Calculated properties

According to HSE06, an N dangling bond (backed by two Si) with added H near the interface of nitrided SiO2 on Si(001) (2.0 angstroms inside the SiO2 (amorphous) from interface 2) (remark: one site in one model; a lower structure may be missing; this method missed its lab check) has a binding energy (positive if bound) relative to interstitial H 5.2 Å into the amorphous SiO2 (Fermi level at the VBM of Si) of 3.70 eV, a binding energy (positive if bound) relative to interstitial H 5.2 Å into the amorphous SiO2 (Fermi level at mid-gap of Si) of 3.70 eV and a binding energy (positive if bound) relative to interstitial H 5.2 Å into the amorphous SiO2 (Fermi level at the CBM of Si) of 2.86 eV.